Calculated properties

We ran DFT (r2SCAN) on C₈H₅ClN₄ [P1̄] (biaxial ε∥ = -0.5%, (001) plane) and found that its effective mass of electrons is 1.88 m_0. When Cs5AuO2Te [P4/mmm] (-1.5% uniaxial strain along [001]) is calculated with DFT (PBEsol) (remark: doubtful), the effective mass of electrons is 0.56 m_0. We ran GLLB-SC on Sr₂Ca₂Sb₂Se [I4/mmm] (at the lattice parameters of Ba₂Ca₂Sb₂Se) and found that its effective mass of electrons is 0.16 m_0. When Ge₂H₇N₃O₂ [P1̄] is calculated with HSE06+D3(BJ), the effective mass of electrons is 1.40 m_0. We ran r2SCAN+D3(BJ) on WMoSSe₃ [P2₁/m] (pressure: 1.5 GPa) and found that its effective mass of electrons is 0.80 m_0. When PbMg7S6Se2 [P3m1] is calculated with optB88-vdW, the effective mass of electrons is 1.26 m_0. When C11H7N [P21] (+2.25% biaxial strain in the (001) plane) is calculated with r2SCAN+D4, the effective mass of electrons is 3.41 m_0. When potassium cyanide [R3m] (pressure: 20 GPa) is calculated with DFT (LDA), the effective mass of electrons is 0.59 m_0. When the lithium indium gallium iodide LiIn₂GaI₄ [P2/m] is calculated with DFT (r2SCAN), the effective mass of electrons is 0.28 m_0. When Al2SnTe [I-42d] (on the lattice of Al2SnSe) is calculated with DFT (r2SCAN) (remark: doubtful: two programs disagree under PBEsol), the effective mass of electrons is 0.36 m_0. We ran r2SCAN+D3(BJ) on H₆SeSBr₂ [R3m] (biaxial ε∥ = -0.5%, (0001) plane) (remark: doubtful: it relaxed to a cell whose proportions differ from the given one's by over 8%) and found that its effective mass of electrons is 0.55 m_0. We ran r2SCAN+rVV10 on ordered Si₀.₇₅Ge₀.₂₅O₂ [I4̄2m] and found that its effective mass of electrons is 0.50 m_0. We ran WC on the silver barium cobalt hydride AgBaCoH₆ [F4̄3m] and found that its effective mass of electrons is 0.94 m_0. When C14H12N2O4 [P-1] is calculated with r2SCAN+D3(BJ) (remark: doubtful: the cell may not be fully relaxed), the effective mass of electrons is 3.05 m_0. When Sr₄Li₃AgTe₄F₄ [I4̄2m] (uniaxial strain ε = -1% along [110]) is calculated with DFT (r2SCAN), the effective mass of electrons is 0.34 m_0. We ran r2SCAN+D4 on C10H4N2S2 [P21/c] and found that its effective mass of electrons is 2.56 m_0. When Ga₂AlPAs₂ [P3m1] (pressure: 3 GPa) is calculated with mTASK (remark: doubtful), the effective mass of electrons is 0.22 m_0. When the cesium copper fluoride CsCuF₆ [R3̄] (+1.5% biaxial (101̄0) strain at constant perpendicular cell length) is calculated with hybrid DFT (HSE06), the effective mass of electrons is 3.65 m_0. We ran r2SCAN+D3(BJ) on Ca2Al2Se3Te2 [P-3m1] and found that its effective mass of electrons is 0.35 m_0. We ran DFT (PBEsol) on CsNa2TaSe3O [Cm] and found that its effective mass of electrons is 1.41 m_0. We ran r2SCAN+rVV10 on CdI2-type nickel dioxide (uniaxial strain ε = +1.6% along [11̄00]) (remark: doubtful) and found that its effective mass of electrons is 0.76 m_0. We ran DFT (PBEsol) on Cu2B2SSe3 [Pc] (remark: doubtful: it relaxed to a cell whose proportions differ from the given one's by over 8%) and found that its effective mass of electrons is 0.42 m_0. When the scandium gallium aluminum nitride ScGa₃Al₃N₇ [Cm] (uniaxial strain ε = -1.5% along [010]) is calculated with DFT (r2SCAN), the effective mass of electrons is 0.29 m_0. We ran DFT (PBEsol) on the strontium manganese oxide Sr₂MnO₃ [C2/c] (biaxial ε∥ = +1%, (001) plane) (remark: not the ground state) and found that its effective mass of electrons is 0.84 m_0.